Formula, Space group, Case, Functional, Remark, Result
PtTe4(100) slab, P2/m, -, r²SCAN+rVV10, -, surface formation energy 0.31 J m-2
ordered Hf0.5ZrTi0.5Fe3Al, P3m1, -, r²SCAN, -, average volume per atom 14.8 A^3/atom
Rb2PdGeO4, P4_2/n, -, r²SCAN, -, high-frequency dielectric constant ε∞ (r2SCAN) 3.01
cation-ordered orthorhombic zinc titanium nitride(100) slab, -, slab: large, the study of adsorption in HSE06 (starting from r²SCAN+rVV10's structures), -, ΔE_ads(CO) at the HSE06 level -1.47 eV
VAl4, P2_1/m, -, r²SCAN, -, B0 123 GPa
Gd3GaO6(131) slab, Cmc2_1, -, r²SCAN, -, surface formation energy 1.32 J m-2
La24V7BO48, Pm, -, r²SCAN+U, the magnetic order is undecided, net magnetic moment μ 0.17 μ_B/atom
NaCu5S3, P6_322, -, r²SCAN+rVV10, -, rigidity modulus 27 GPa; Young's modulus 70 GPa
Co4Ni3Sn7, P6/mmm, -, r²SCAN, -, ΔHf -0.04 eV per atom
Li3Cd20VSe24, R3, interstitial Ag, r²SCAN+rVV10, -, binding energy (BE) of one additional Ag atom 0.16 eV; change in cell volume induced by one extra silver atom 5.8 Å³; total magnetic moment of the cell with one extra Ag atom relative to the pristine cell 1 μB
Cr4C3N, P-6m2, -, r²SCAN, -, rigidity modulus 285 GPa; Young's modulus 681 GPa
W5B2C3, P-6m2, -, r²SCAN, -, B0 358 GPa
Fe3V2O8(AsO4), Cmcm, -, r²SCAN+U, -, largest atomic magnetic moment 3.99 μB; saturation magnetisation μ_0M_s 0.00 T; energy gain of the FM state over the most stable alternative spin configuration -24 meV per magnetic atom
gallium(II) oxide, C2/m, spin polarization neglected, r²SCAN, -, theoretical band gap 0.00 eV
LiNbIrAl, F-43m, -, r²SCAN+rVV10, -, average volume per atom 14.4 A^3/atom
Cd4Zn12Se15, I-43m, -, r²SCAN, -, average volume per atom 23.5 A^3/atom